Simulation summary

| formula | case | theory | deformation energy of the surface [eV] | deformation energy of the adsorbate [eV] | interaction energy of the deformed adsorbate and surface [eV] | nonlocal dispersion term of the adsorption energy [eV] | zero-point energy change on adsorption [eV] | highest harmonic wavenumber of the adsorbate [cm-1] |
|---|---|---|---|---|---|---|---|---|
| MoO2Cl2 on the As-dimer-terminated GaAs(100)-(2×2) surface with one H on each dimer | molecular adsorption, coverage 0.78 nm⁻² | r2SCAN+rVV10 | 0.22 | 0.80 | -1.83 | -0.34 | 0.01 | 997 |